Sn adatom on a free-standing 1T-PtSe2 monolayer containing a single top-layer Se vacancy, where it lands from below | r2SCAN+rVV10 (remark: this method missed its lab check) | height above the sheet's mid-plane: -2.65 Å
single W atom on freestanding 1H-MoTe2 monolayer with one Te vacancy in the top Te layer, at the transition state for passing through | r2SCAN+rVV10 | height above the sheet's mid-plane: -2.91 Å | Bader charge of W: 0.42 e | Hirshfeld moment of W: 3.20 μB | net spin moment: 4 μB | shortest W-Te distance: 2.63 Å | shortest W-Mo distance: 2.78 Å
one Al atom on free-standing monolayer 1H-WS2 with one S vacancy in the upper face, where it lands from below | r2SCAN+rVV10 (remark: this method missed its lab check) | height above the sheet's mid-plane: -3.34 Å
one Au atom on free-standing monolayer h-BN with a 21.8° tilt boundary of pentagons and heptagons, with B-B bonds, where it lands from below | r2SCAN+rVV10 (remark: this method missed its lab check) | height above the sheet's mid-plane: -2.20 Å